Calculated properties

When HfCp(NMe2)3 adsorbed on θ-TaN(0001), with a full layer of NH in the places of the next N (coverage 1.12 per nm², intact) is calculated with r²SCAN+rVV10 (remark: an idealized termination), the deformation energy of the surface is 0.03 eV, the deformation energy of the adsorbate is 0.08 eV, the interaction energy of the deformed adsorbate and surface is -1.00 eV and the nonlocal dispersion term of the adsorption energy is -0.84 eV. We ran r²SCAN+rVV10 on Hf(NMe2)4 adsorbed on GaAs(100)-(2×2), ending in As-S pairs (coverage 0.78 per nm², intact) (remark: a bond of the surface opens) and found that its deformation energy of the surface is 1.08 eV, its deformation energy of the adsorbate is 0.73 eV, its interaction energy of the deformed adsorbate and surface is -3.07 eV and its nonlocal dispersion term of the adsorption energy is -0.71 eV. When SiMe3(NMe2) adsorbed on β-Si3N4(10-10) with 4.5 NH2 and 4.5 NH per nm² (coverage 0.76 per nm², intact) is calculated with r²SCAN+rVV10, the deformation energy of the surface is 0.04 eV, the deformation energy of the adsorbate is 0.01 eV, the interaction energy of the deformed adsorbate and surface is -0.75 eV and the nonlocal dispersion term of the adsorption energy is -0.44 eV. When MoO2Cl2 adsorbed on bare Ru(10-10) (coverage 1.09 per nm², intact) is calculated with r²SCAN+rVV10 (remark: at best metastable, as a reacted form is lower in r2SCAN+rVV10), the deformation energy of the surface is 0.44 eV, the deformation energy of the adsorbate is 6.31 eV, the interaction energy of the deformed adsorbate and surface is -11.71 eV, the nonlocal dispersion term of the adsorption energy is -0.80 eV, the zero-point energy change on adsorption is -0.02 eV and the highest harmonic wavenumber of the adsorbate is 539 cm-1. We ran r²SCAN+rVV10 on benzene adsorbed on bare monoclinic HfO2(-111) (coverage 0.76 per nm², intact) and found that its deformation energy of the surface is 0.15 eV, its deformation energy of the adsorbate is 0.01 eV, its interaction energy of the deformed adsorbate and surface is -1.09 eV and its nonlocal dispersion term of the adsorption energy is -0.46 eV. When ethanethiol (EtSH) on the bare (100) facet of TiC (coverage 0.82 per nm², intact) is calculated with r²SCAN+rVV10 (remark: at best metastable, as a reacted form is lower in r2SCAN+rVV10), the deformation energy of the surface is 0.05 eV, the deformation energy of the adsorbate is 0.03 eV, the interaction energy of the deformed adsorbate and surface is -0.91 eV and the nonlocal dispersion term of the adsorption energy is -0.32 eV. When adsorbed OH on fluorinated monoclinic-phase ZrO$_{2}$(001) with a bridging F density of 7.5 nm⁻² (coverage 0.93 per nm², intact) is calculated with r²SCAN+rVV10, the deformation energy of the surface is 0.29 eV, the deformation energy of the adsorbate is 0.01 eV, the interaction energy of the deformed adsorbate and surface is -1.56 eV, the nonlocal dispersion term of the adsorption energy is -0.12 eV, the zero-point energy change on adsorption is 0.11 eV and the highest harmonic wavenumber of the adsorbate is 3770 cm-1. We ran r²SCAN+rVV10 on NF$_{3}$ adsorbate on the clean (110) face of rutile-structured SnO$_{2}$ (coverage 0.78 per nm², intact) (remark: at best metastable, as a reacted form is lower in r2SCAN+rVV10) and found that its deformation energy of the surface is 0.03 eV, its deformation energy of the adsorbate is 0.04 eV, its interaction energy of the deformed adsorbate and surface is -0.64 eV, its nonlocal dispersion term of the adsorption energy is -0.23 eV, its zero-point energy change on adsorption is 0.04 eV and its highest harmonic wavenumber of the adsorbate is 1087 cm-1. We ran r²SCAN+rVV10 on BCl$_{3}$ on Si(111) whose top Si atoms each carry one OH (coverage 0.87 per nm², intact) (remark: an idealized termination; a bond of the surface opens) and found that its deformation energy of the surface is 2.70 eV, its deformation energy of the adsorbate is 2.26 eV, its interaction energy of the deformed adsorbate and surface is -6.01 eV, its nonlocal dispersion term of the adsorption energy is -0.33 eV, its zero-point energy change on adsorption is 0.03 eV and its highest harmonic wavenumber of the adsorbate is 1226 cm-1. When Ta(NMe2)5 adsorbed on Ge(100)-(2×1), with one OH and one H on each dimer, and every OH on the same side of the row (coverage 0.78 per nm², intact) is calculated with r²SCAN+rVV10 (remark: at best metastable, as a reacted form is lower in r2SCAN+rVV10), the deformation energy of the surface is 0.12 eV, the deformation energy of the adsorbate is 0.75 eV, the interaction energy of the deformed adsorbate and surface is -1.87 eV and the nonlocal dispersion term of the adsorption energy is -0.83 eV. We ran r²SCAN+rVV10 on clean NiO(100) with adsorbed CO (coverage 0.73 per nm², intact) (remark: no Hubbard U) and found that its deformation energy of the surface is 0.13 eV, its deformation energy of the adsorbate is 0.00 eV, its interaction energy of the deformed adsorbate and surface is -1.00 eV, its nonlocal dispersion term of the adsorption energy is -0.13 eV, its zero-point energy change on adsorption is 0.06 eV and its highest harmonic wavenumber of the adsorbate is 2136 cm-1. We ran r²SCAN+rVV10 on SiH2(NHtBu)2 adsorbed on bare Si0.5Ge0.5(100), with buckled dimers (p(2×2)) (coverage 0.41 per nm², intact) (remark: one random arrangement of the alloy; at best metastable, as a reacted form is lower in r2SCAN+rVV10) and found that its deformation energy of the surface is 0.46 eV, its deformation energy of the adsorbate is 0.70 eV, its interaction energy of the deformed adsorbate and surface is -2.76 eV and its nonlocal dispersion term of the adsorption energy is -0.61 eV. When TDMAS adsorption on bare Al(111) (coverage 0.91 per nm², intact) is calculated with r²SCAN+rVV10, the deformation energy of the surface is 0.00 eV, the deformation energy of the adsorbate is 0.03 eV, the interaction energy of the deformed adsorbate and surface is -0.71 eV and the nonlocal dispersion term of the adsorption energy is -0.48 eV. When HCOOH on the (111) face of fluorinated bixbyite In$_{2}$O$_{3}$ with 3.4 bridging F/nm² (coverage 0.56 per nm², intact) is calculated with r²SCAN+rVV10 (remark: at best metastable, as a reacted form is lower in r2SCAN+rVV10; a bond of the surface opens), the deformation energy of the surface is 0.34 eV, the deformation energy of the adsorbate is 0.24 eV, the interaction energy of the deformed adsorbate and surface is -1.94 eV, the nonlocal dispersion term of the adsorption energy is -0.19 eV, the zero-point energy change on adsorption is 0.04 eV and the highest harmonic wavenumber of the adsorbate is 3066 cm-1. When clean InAs(110) with adsorbed BCl$_{3}$ (coverage 0.64 per nm², intact) is calculated with r²SCAN+rVV10, the deformation energy of the surface is 0.39 eV, the deformation energy of the adsorbate is 1.68 eV, the interaction energy of the deformed adsorbate and surface is -3.17 eV, the nonlocal dispersion term of the adsorption energy is -0.34 eV, the zero-point energy change on adsorption is 0.00 eV and the highest harmonic wavenumber of the adsorbate is 730 cm-1. We ran r²SCAN+rVV10 on BCl$_{3}$ on clean Au(111) (coverage 0.86 per nm², intact) (remark: the real surface's reconstruction is left out) and found that its deformation energy of the surface is 0.00 eV, its deformation energy of the adsorbate is 0.00 eV, its interaction energy of the deformed adsorbate and surface is -0.52 eV, its nonlocal dispersion term of the adsorption energy is -0.37 eV, its zero-point energy change on adsorption is 0.01 eV and its highest harmonic wavenumber of the adsorbate is 932 cm-1.